At the r²SCAN+D3(BJ) level, a neutral Sn vacancy (site 1 of 3) in Sn3Ge2 in I-4m2 (30-atom cell) shows a density of electronic states g(E) within roughly 0.4 eV on either side of the Fermi level of 0.211 states/eV per atom.

At the DFT-PBEsol level, a neutral B interstitial in Mg4YPt2 in P42/mnm (28-atom cell, from the pure elements) shows a formation enthalpy of 0.87 eV.

According to DFT-PBEsol, MgZn2HgSSe3 in Pm has an E_form of -0.69 eV/atom.

At the DFT-r2SCAN level, Ti3CoIr2Rh3Al3 in Imm2 shows an atomic volume of 13.8 Å³/atom.

At the DFT-HSE06 level, the (10-10) surface of Ta2Co3Sn in P63/mmc (8.6 Å film) shows a density of electronic states g(E) within roughly 0.2 eV on either side of the Fermi level of 0.625 states/eV per atom.

According to PBEsol+DMFT, Si substituting for Al (next to 8 Al, 2 Sc and 2 Ti) in ScTiAl6 in P4/mmm (1 in 24) has a largest paramagnetic-state d-shell local moment at long times of 0.154 Bohr magnetons and a largest instantaneous d-shell magnetic moment of 1.657 Bohr magnetons.

At the DFT-HSE06 level, Ag2Al3 in P-3m1 shows a calculated energy band gap of 0.00 eV.

At the revPBE0 level, Ca6TiO8 in Fm-3m shows a calculated largest spacing between adjacent energy levels near the Fermi level of 5.958 eV and a calculated energy gap between occupied and unoccupied states of 5.958 eV.

According to DFT-HSE06, ordered CsMg0.5Cd0.5P in P-4m2 has a calculated largest spacing between adjacent energy levels near the Fermi level of 1.553 eV and a calculated energy gap between occupied and unoccupied states of 1.553 eV.

According to HSEsol, the (101) facet of rutile SnO2 (5.3 Å film) has a calculated energy band gap of 2.37 eV. Measurements on SnO2 (P42/mnm) find a band gap of 3.5 eV (n-type electrode).

According to DFT-PBEsol, BaSrAg8Zn2 in P-6m2 has a polycrystalline shear wave velocity of 1.772 km/s and a Debye characteristic temperature from elastic data of 215.3 K.

According to DFT-r2SCAN, a neutral F vacancy (5-fold site) in Rb2CrF5 in P4/mmm (32-atom cell) has a net magnetic moment of the simulation cell (spin only) of 1 Bohr magnetons and a largest atomic spin magnetic moment of 3.069 Bohr magnetons.

At the DFT-r2SCAN level, the Ga_Si defect (next to 6 Ti) in WTi5C4Si2 in P3m1 (1 in 8) shows a ΔE_sub of 0.00 eV.

According to GAM, the (11-20) facet of YNi4ZnSn2 in R-3m (6.3 Å film) (remark: doubtful: it includes the strain energy of another functional's geometry) has a γ_surf of 1.24 J/m2.

According to DFT-PBEsol, the Si_Sb defect in SrMn2Sb2 in P-3m1 (1 in 12) has a ΔE_sub of 0.65 eV.

At the MS-B86bl level, Sc4Ir2Au in R-3m shows a density of electronic states g(E) within roughly 0.4 eV on either side of the Fermi level of 0.532 states/eV per atom.

At the TM level, Hf3Se4Te2 in C2/m (remark: doubtful: it includes the strain energy of another functional's geometry) shows an E_form of -1.19 eV/atom.

At the DFT-PBEsol level, the neutral Cd_Sr defect in Cs2SrCdCl6 in Fm-3m (40-atom cell, from the pure elements) shows a formation enthalpy of 4.17 eV.

According to DFT-r2SCAN, the Zn_Co defect (next to 4 Al and 4 Hf) in HfCo3Al2 in P-3m1 (1 in 18) (remark: doubtful) has a ΔE_sub of 1.01 eV.

At the DFT-r2SCAN level, ZrCoGa2 in Cmcm shows a cell parameter a of 4.015 Å, a unit-cell parameter b of 9.488 Å, a c of 6.378 Å, a density ρ of 7.918 g/cm³, a mean NN distance of 2.485 Å and a shortest interatomic distance d_min of 2.425 Å.

At the rev-vdW-DF2 level, the Ni_Sn defect (10-fold site) in Pt2Sn3 in P63/mmc (16.7% Ni) shows a density of electronic states g(E) within roughly 0.4 eV on either side of the Fermi level of 0.573 states/eV per atom, a spin polarization near EF of -12.77 %, a net magnetic moment of the simulation cell (spin only) of 0.539 Bohr magnetons and a largest atomic spin magnetic moment of 0.359 Bohr magnetons.

At the DFT-PBEsol level, the (11-20) facet of NiAl5 in P-3m1 (8.4 Å film) shows a WF of 4.04 eV.

At the DFT-r2SCAN level, the (101) facet of Hf5Te4 in I4/m (10.5 Å film) shows a WF of 3.66 eV.

According to DFT-PBEsol, Pt substituting for Ni in PdNi2 in Immm (5.56% Pt) has a cell parameter a of 2.613 Å, a unit-cell parameter b of 3.557 Å, a c of 7.811 Å, a mean dopant–neighbour distance over the 12 closest atoms of 2.604 Å and a relative variation of the volume per atom of 1.687 %.